Computed values

| Crystal | System | Theory | Remark | s-projected atomic spin population (PAW sphere) [electrons] | p component of the local spin magnetization in the PAW sphere [electrons] | Spin-up minus spin-down d occupation in the atom's PAW sphere [electrons] |
|---|---|---|---|---|---|---|
| a-GaZnO (Ga:Zn = 5:1) | Ga atom (neighbours O at 1.79, 1.83, 1.89 and 1.89 Å; nearest metal Ga at 3.00 Å; 4.53 Å from the defect) at an O vacancy holding one H (charge 0; as H on metal; the missing O was bonded to 2 Ga and 1 Zn; nearest metals Ga at 1.8 Å, Ga at 2.0 Å, Zn at 2.4 Å, Ga at 3.1 Å and Ga at 3.1 Å) | DFT-r2SCAN | a learned potential made the glass; this form is never the stable one in HSE06 | 0.003 | 0.004 | 0.001 |